1. (110)-oriented Pd2Pt3 surface (No. 139), 7.8 Å film: HSEsol work function 5.55 eV